Al5Ga3P2Sb6 (space group Pm) by PET-OMat-S (machine-learned potential) → VRH shear modulus G 29.75 GPa, Hill-averaged Young's modulus 74.93 GPa, ω_max(Γ) of the simulation cell 406.2 cm^-1, mixing enthalpy with respect to R3m Ga₄PSb₃ and R3m Al₄PSb₃ 7.392 meV per atom, Poisson's ratio (Voigt–Reuss–Hill average) 0.259, Vickers hardness HV from an empirical formula 4.493 GPa
monoclinic Au2 Cu4 Pt3 (space group C2/m, monoclinic) by EAM (force field) → mean atomic volume 13.6 Å³/atom
tetragonal Al4 Ba2 Ga1 Si3 (space group P4̄m2, tetragonal), neutral Ga-on-Al antisite (Ga_Al) (site 2 of 3), 30-atom cell, from the pure elements by PBEsol → formation energy E_f -0.15 eV
orthorhombic Nb2 O6 Sr1 Ti2 (space group Cmmm, orthorhombic), S dopant on an O site (S_O) (3-fold site), 1 in 18 by SevenNet-l3i5 (machine-learned potential) → substitution energy 2.92 eV